First-principles data

At the transition-state theory with Eckart tunneling on ωB97M-V//ωB97X-D3(BJ) level, the gas-phase reaction Mo(CO)5 + B(OH)(OSiH3)2 → MoH(OB(OSiH3)2)(CO)5 (second reactant: a molecular model of boron's hydroxyl; surface modeled: silica) (remark: not checked against measurements) shows a log10 of the rate constant in cm³ molecule⁻¹ s⁻¹ (100 °C, high-pressure limit) of -25.7, a log10 of the rate constant in cm³ molecule⁻¹ s⁻¹ (200 °C, high-pressure limit) of -23.6, a log10 of the rate constant in cm³ molecule⁻¹ s⁻¹ (300 °C, high-pressure limit) of -22.1 and a log10 of the rate constant in cm³ molecule⁻¹ s⁻¹ (400 °C, high-pressure limit) of -21.1.

According to transition-state theory with Eckart tunneling on CCSD(T)//ωB97X-D3(BJ), the vapor-phase ligand metathesis of TiBr4 with SiH2Cl2 giving TiBr3Cl and SiH2BrCl (remark: not checked against measurements; its basis overbinds saddles with such heavy atoms, so the barrier is probably too low) has a log10 of the rate constant in cm³ molecule⁻¹ s⁻¹ (100 °C, high-pressure limit) of -30.0, a log10 of the rate constant in cm³ molecule⁻¹ s⁻¹ (200 °C, high-pressure limit) of -26.7, a log10 of the rate constant in cm³ molecule⁻¹ s⁻¹ (300 °C, high-pressure limit) of -24.5 and a log10 of the rate constant in cm³ molecule⁻¹ s⁻¹ (400 °C, high-pressure limit) of -23.0.